Crystal & Symmetry & Case & Functional & Volume [Å³/atom] \\
\hline
Nb1 O6 Pb2 Sc1 & Pmm2 & +1.5% uniaxial strain along [010] & MACE-MPA-0+D3(BJ) (machine-learned potential) & 14.1 \\